DFT results

wurtzite AlN (space group P63mc), Ni on Al's site, charge 0, spin 3/2, about C3v symmetry, nucleus: Al with 4 N at 1.88 to 1.90 Å, 3.11 Å from the atom with the most spin, mean of 6 alike by PBEsol on HSE06 geometries => aluminum-27 nuclear quadrupole coupling eQV_zz/h 1.33 MHz, site spin magnetisation (Voronoi-cell integration) 0.010 electrons
corundum (aluminium oxide), Tc at the Al position, charge +2, spin 1, about C1 symmetry, nucleus: Al with 6 O at 1.79 to 2.12 Å, 2.88 Å from the atom with the most spin by r²SCAN on HSE06 geometries => aluminum-27 nuclear quadrupole coupling eQV_zz/h -3.66 MHz, site spin magnetisation (Voronoi-cell integration) 0.004 electrons